Calculated properties

crystal, symmetry, system, functional, result
Ag3SbTe3, R-3, -, r²SCAN+rVV10, mean atomic volume 27 Å³/atom
KTl2AlF6, Fm-3m, -, DFT (r2SCAN), calculated smallest direct gap including spin–orbit coupling (SOC) 4.77 eV
EuCu2SiS4, I-42m, -, r²SCAN + spin-orbit coupling, spin magnetization 0.53 T
Ba2Hg3Pd7O14, C2/m, -, DFT (r2SCAN), CIE L* 64; a* (CIELAB colour) 2; CIE b* 0.00; CIELAB chroma C* 2
Ba4Ru3PoO12, C2/m, -, DFT (r2SCAN), Ru–O nearest-neighbor distance 1.98 Å; Po–O nearest-neighbor distance 2.19 Å; Ba–O nearest-neighbor distance 2.70 Å
CaAg4Ge2, Cmmm, -, DFT (r2SCAN), imaginary dielectric function ε_2 (interband only) at 0.5 eV 27; imaginary dielectric function ε_2 (interband only) at 0.75 eV 25; imaginary dielectric function ε_2 (interband only) at 1 eV 25; imaginary dielectric function ε_2 (interband only) at 1.25 eV 17; imaginary dielectric function ε_2 (interband only) at 1.5 eV 16; imaginary dielectric function ε_2 (interband only) at 2 eV 11
C2H5N3OS, P21/c, -, r²SCAN+rVV10 shifted to the HSE06 gap, direct optical absorption onset E_onset at 1 μm⁻¹ 4.97 eV; calculated absorption threshold measured from the band-gap energy 0.10 eV; direct optical absorption onset E_onset at 10 μm⁻¹ 5.08 eV; α_dir(589 nm) 0.00 per μm; limiting efficiency of a 0.5-micrometre-thick solar cell based on the direct absorption spectrum 0.0 %
ZrRh2Si2, I4/mmm, -, DFT (r2SCAN), Zr 4d PDOS at E_F (states/eV/Zr atom) 0.73; Rh 4d PDOS at E_F (states/eV/Rh atom) 0.30; Si 3p PDOS at E_F (states/eV/Si atom) 0.13
Y5AgS4, C2/m, -, DFT (r2SCAN), mean atomic volume 22 Å³/atom
Y2MgSi2, P4/mbm, -, DFT (r2SCAN), imaginary dielectric function ε_2 (interband only) at 0.5 eV 20; imaginary dielectric function ε_2 (interband only) at 0.75 eV 20; imaginary dielectric function ε_2 (interband only) at 1 eV 15; imaginary dielectric function ε_2 (interband only) at 1.25 eV 16; imaginary dielectric function ε_2 (interband only) at 1.5 eV 16; imaginary dielectric function ε_2 (interband only) at 2 eV 18
YMg6Ag2, P4/mmm, -, DFT (r2SCAN), imaginary dielectric function ε_2 (interband only) at 3 eV 4.2; imaginary dielectric function ε_2 (interband only) at 5 eV 1.9
BaTa2O3(PO4)2, R-3m, -, DFT (r2SCAN), per-atom electron population of the occupied O(2p) states 5.0; mean energy of the filled oxygen 2p states measured from the valence band edge -2.73 eV
Sb2Se, C2/m, 121Sb Mössbauer spectrum, r²SCAN+rVV10, average isomer shift relative to InSb -3.60 mm/s
FeC6O2N6H8, C2/m, -, r²SCAN+rVV10, maximum spin moment within an atomic sphere 3.47 Bohr magnetons
Ir6In5B2, P-62m, -, DFT (r2SCAN), (ρλ)_max (worst transport axis) 27.8 ×10⁻¹⁶ Ω m²
La2Cu3Ga4Sn, P-4m2, -, DFT (r2SCAN), CIE L* 79; a* (CIELAB colour) 1; CIE b* 1; CIELAB chroma C* 1